First-principles data

* ThOs3Si2 (space group P6/mmm): r2SCAN crystal density 14.29 g/cm³, decomposition energy (negative if stable) 152 meV/atom, E_coh per atom 7.14 eV/atom, electronic density of states at the Fermi level N(EF) 0.79 per eV per atom
* trigonal YAlI (space group P-3m1): r2SCAN+rVV10 crystal density 4.50 g/cm³, E_coh per atom 4.22 eV/atom, electronic density of states at the Fermi level N(EF) 0.35 per eV per atom
* SrBe2TiO5 (space group R3m): r2SCAN crystal density 4.22 g/cm³, decomposition energy (negative if stable) 129 meV/atom, E_coh per atom 6.26 eV/atom
* cubic KMo₂F₇ (space group Fm-3m): r2SCAN+U crystal density 4.33 g/cm³, decomposition energy (negative if stable) 287 meV/atom
* hexagonal CsYS₂ (space group P6₃/mmc): r2SCAN+rVV10 crystal density 4.15 g/cm³, decomposition energy (negative if stable) -112 meV/atom, E_coh per atom 5.00 eV/atom
* orthorhombic Li₂MnN₂H₂ (space group Ima2): r2SCAN+rVV10 crystal density 2.71 g/cm³, E_coh per atom 3.55 eV/atom
* hexagonal Zr₆MnBi₂ (space group P-62m): r2SCAN crystal density 8.30 g/cm³, decomposition energy (negative if stable) -25 meV/atom, E_coh per atom 5.00 eV/atom, electronic density of states at the Fermi level N(EF) 0.55 per eV per atom
* Rb2Ba2W3O12 (space group C2): r2SCAN crystal density 5.66 g/cm³, decomposition energy (negative if stable) 51 meV/atom, E_coh per atom 5.98 eV/atom
* tetragonal Li₂PbCl₄ (space group I4/mmm): r2SCAN+rVV10 crystal density 3.66 g/cm³, E_coh per atom 3.37 eV/atom
* hexagonal Sr₂CdF₆ (space group P-62m): r2SCAN crystal density 5.50 g/cm³, decomposition energy (negative if stable) 46 meV/atom, E_coh per atom 4.72 eV/atom
* orthorhombic barium copper sulfur fluoride (space group Cmcm): r2SCAN crystal density 4.64 g/cm³, E_coh per atom 4.71 eV/atom
* monoclinic MnVO₃(SO₄) (space group P2₁): r2SCAN+U+rVV10 crystal density 3.01 g/cm³, decomposition energy (negative if stable) 42 meV/atom
* tetragonal Li₂CaCr₂F₈ (space group P422): r2SCAN+U crystal density 3.36 g/cm³
* tetragonal Cd₂SiS₄ (space group I-42m): r2SCAN crystal density 3.65 g/cm³, E_coh per atom 3.46 eV/atom
* tetragonal Rb₂(N₃)Br (space group P4/mbm): r2SCAN+rVV10 crystal density 3.50 g/cm³, decomposition energy (negative if stable) -7 meV/atom, E_coh per atom 3.75 eV/atom
* tetragonal potassium periodate (space group I4₁/a): r2SCAN+rVV10 crystal density 3.84 g/cm³, E_coh per atom 3.10 eV/atom [measured: density 3.62 g/cm³]
* rhombohedral actinium oxychloride (space group R-3m): r2SCAN+rVV10 crystal density 6.27 g/cm³, decomposition energy (negative if stable) 168 meV/atom, E_coh per atom 6.09 eV/atom [measured: AcOCl (P4/nmm): density 7.23 g/cm³ (298 K)]
* NaTlCl2 (space group Cmcm): r2SCAN+rVV10 crystal density 4.69 g/cm³, E_coh per atom 3.16 eV/atom
* tetragonal CdCr₈Ge₃S₁₆ (space group P-4m2): r2SCAN crystal density 3.83 g/cm³, decomposition energy (negative if stable) 64 meV/atom, E_coh per atom 3.95 eV/atom, electronic density of states at the Fermi level N(EF) 0.24 per eV per atom
* Nb4TcSi3 (space group I4/mcm): r2SCAN crystal density 7.48 g/cm³, decomposition energy (negative if stable) 35 meV/atom, E_coh per atom 6.43 eV/atom, electronic density of states at the Fermi level N(EF) 0.61 per eV per atom
* tetragonal KLiZrF₆ (space group P4/nmm): r2SCAN crystal density 3.09 g/cm³, decomposition energy (negative if stable) 31 meV/atom, E_coh per atom 5.15 eV/atom
* tetragonal BaZrN₂ (space group P4/nmm): r2SCAN+rVV10 crystal density 5.89 g/cm³, decomposition energy (negative if stable) -135 meV/atom, E_coh per atom 6.05 eV/atom
* K2AlF5 (space group P4/mmm): r2SCAN crystal density 2.59 g/cm³, decomposition energy (negative if stable) 10 meV/atom, E_coh per atom 4.73 eV/atom [measured: K2AlF5 (K2AlF5-3, orthorhombic Pbcn): density 2.97 g/cm³ (single crystal, 293 K, X-ray density, single-crystal X-ray diffraction)]
* cubic LiScPd₂ (space group Fm-3m): r2SCAN crystal density 6.99 g/cm³, decomposition energy (negative if stable) 26 meV/atom, E_coh per atom 4.17 eV/atom, electronic density of states at the Fermi level N(EF) 0.45 per eV per atom
* hexagonal Ti₂Be₃Si (space group P6₃/mmc): r2SCAN crystal density 3.63 g/cm³, decomposition energy (negative if stable) 32 meV/atom, electronic density of states at the Fermi level N(EF) 0.47 per eV per atom
* tetragonal CdNi₂O₄ (space group I4₁/amd): r2SCAN crystal density 6.41 g/cm³, decomposition energy (negative if stable) 14 meV/atom, E_coh per atom 4.22 eV/atom, electronic density of states at the Fermi level N(EF) 0.05 per eV per atom
* VSCl2 (space group Imm2): r2SCAN+U+rVV10 crystal density 2.77 g/cm³, decomposition energy (negative if stable) 198 meV/atom
* orthorhombic Na₅MnO₄ (space group Pmn2₁): r2SCAN crystal density 2.92 g/cm³, decomposition energy (negative if stable) 20 meV/atom, E_coh per atom 3.64 eV/atom
* aragonite-type europium(II) carbonate: r2SCAN crystal density 5.49 g/cm³, decomposition energy (negative if stable) -48 meV/atom, E_coh per atom 6.06 eV/atom
* monoclinic Rb₄PdZnSb₂ (space group C2/m): r2SCAN crystal density 4.30 g/cm³, decomposition energy (negative if stable) 51 meV/atom, E_coh per atom 2.21 eV/atom
* rhombohedral KBa₃SnSb (space group R3m): r2SCAN+rVV10 crystal density 4.01 g/cm³, decomposition energy (negative if stable) 68 meV/atom, E_coh per atom 3.15 eV/atom
* CsAu3Te2 (space group P63/mmc): r2SCAN crystal density 6.72 g/cm³, decomposition energy (negative if stable) 49 meV/atom, E_coh per atom 2.99 eV/atom